{"formula": "monoclinic Mg₂TeO₅", "sg": "C2/c, #15", "xc": "r2SCAN", "elastic constant (C46) [GPa]": 7.7}
{"formula": "Sc5Rh4Ag", "sg": "P4/mmm", "xc": "r2SCAN", "elastic constant (C11) [GPa]": 222, "elastic constant (C12) [GPa]": 85.9, "elastic constant (C13) [GPa]": 89.9, "elastic constant (C33) [GPa]": 194, "elastic constant (C44) [GPa]": 53.6, "elastic constant (C66) [GPa]": 46.3}
{"formula": "Cr2Ni5Rh2", "sg": "C2/m", "xc": "r2SCAN", "elastic constant (C44) [GPa]": 139, "elastic constant (C55) [GPa]": 141, "elastic constant (C66) [GPa]": 140, "elastic constant (C15) [GPa]": 7.1, "elastic constant (C25) [GPa]": -4.9, "elastic constant (C35) [GPa]": 6.2}
{"formula": "monoclinic Y₄SiPS₂", "sg": "P2/m, #10", "xc": "r2SCAN", "elastic constant (C44) [GPa]": 70.5, "elastic constant (C55) [GPa]": 70.2, "elastic constant (C66) [GPa]": 59.1, "elastic constant (C15) [GPa]": -18.6, "elastic constant (C25) [GPa]": 16.4, "elastic constant (C35) [GPa]": 0.5}
{"formula": "K3Tm(PO4)2", "sg": "P21/m", "xc": "r2SCAN", "elastic constant (C11) [GPa]": 94.0, "elastic constant (C12) [GPa]": 20.6, "elastic constant (C13) [GPa]": 32.7, "elastic constant (C22) [GPa]": 135, "elastic constant (C23) [GPa]": 45.5, "elastic constant (C33) [GPa]": 160}
{"formula": "monoclinic InGa₂Te₃", "sg": "C2/m, #12", "xc": "r2SCAN+rVV10", "elastic constant (C11) [GPa]": 28.0, "elastic constant (C12) [GPa]": 17.8, "elastic constant (C13) [GPa]": 10.8, "elastic constant (C22) [GPa]": 71.2, "elastic constant (C23) [GPa]": 8.7, "elastic constant (C33) [GPa]": 58.7}
{"formula": "triclinic vanadium(IV) oxyfluoride", "sg": "P1, #1", "xc": "r2SCAN+U", "elastic constant (C24) [GPa]": -24.5, "elastic constant (C25) [GPa]": 0.9, "elastic constant (C26) [GPa]": 5.6, "elastic constant (C34) [GPa]": 1.9, "elastic constant (C35) [GPa]": 3.6, "elastic constant (C36) [GPa]": 2.6}
{"formula": "KTbGeS4", "sg": "P21", "xc": "r2SCAN+rVV10", "elastic constant (C44) [GPa]": 10.0, "elastic constant (C55) [GPa]": 15.2, "elastic constant (C66) [GPa]": 18.1, "elastic constant (C15) [GPa]": -9.7, "elastic constant (C25) [GPa]": 0.1, "elastic constant (C35) [GPa]": 0.6}
{"formula": "monoclinic Mg(VO)₂(PO₄)₂", "sg": "C2/m, #12", "xc": "r2SCAN+U", "elastic constant (C46) [GPa]": 16.3}
{"formula": "Y3Pd2Zn9", "sg": "Immm", "xc": "r2SCAN", "elastic constant (C44) [GPa]": 31.3, "elastic constant (C55) [GPa]": 49.9, "elastic constant (C66) [GPa]": 51.2}
{"formula": "triclinic chromous hydrazine sulfate", "sg": "P1̄, #2", "xc": "r2SCAN+rVV10", "elastic constant (C11) [GPa]": 88.9, "elastic constant (C12) [GPa]": 44.0, "elastic constant (C13) [GPa]": 24.3, "elastic constant (C22) [GPa]": 64.0, "elastic constant (C23) [GPa]": 28.2, "elastic constant (C33) [GPa]": 81.4}
{"formula": "tetragonal Sr₄Mg₃In", "sg": "P4/mmm, #123", "xc": "r2SCAN", "elastic constant (C11) [GPa]": 32.7, "elastic constant (C12) [GPa]": 17.5, "elastic constant (C13) [GPa]": 18.5, "elastic constant (C33) [GPa]": 31.1, "elastic constant (C44) [GPa]": 24.1, "elastic constant (C66) [GPa]": 21.6}
{"formula": "Ba2Au2In", "sg": "C2/c", "xc": "r2SCAN", "elastic constant (C46) [GPa]": -1.0}
{"formula": "Hf3TiO8", "sg": "P-1", "xc": "r2SCAN", "elastic constant (C45) [GPa]": -11.2, "elastic constant (C46) [GPa]": -0.5, "elastic constant (C56) [GPa]": 23.3}
{"formula": "monoclinic Y₂IrO₆", "sg": "P2₁/c, #14", "xc": "r2SCAN", "elastic constant (C11) [GPa]": 148, "elastic constant (C12) [GPa]": 86.4, "elastic constant (C13) [GPa]": 22.4, "elastic constant (C22) [GPa]": 203, "elastic constant (C23) [GPa]": 81.2, "elastic constant (C33) [GPa]": 74.5}
{"formula": "C8H16CoO12", "sg": "P-1", "xc": "r2SCAN+U+rVV10", "elastic constant (C45) [GPa]": 0.5, "elastic constant (C46) [GPa]": 3.3, "elastic constant (C56) [GPa]": -2.0}